Simulation summary

Within MACE-MPA-0 (machine-learned potential), the (11-20) surface of NiAgCu5 (space group R3m) (6.5 Å film) is found to have a specific surface energy of 1.29 J/m2.

Within PBEsol, a neutral aluminum-on-selenium antisite (AlSe) in AlSeO4F (space group P-1) (28-atom cell) is found to have a net spin magnetic moment per cell of 3 μB and a maximum local spin moment of 0.741 μB.